First-principles data

We ran HSE06 hybrid DFT on In5As2P2Sb (P1, no. 1) (44% unlike-species pairs, P1 ordering) and found that its calculated density is 5.295 g/cc, its mean NN distance is 2.605 Å, its cell length a is 7.471 Å, its lattice parameter b is 7.480 Å and its unit-cell parameter c is 11.43 Å.